CaMgGe (Pnma) by r2SCAN => formation energy from the elements -0.66 eV per atom
TbMgGa3 (#63), (1 7 0) facet by r2SCAN => specific surface energy 0.97 J/m2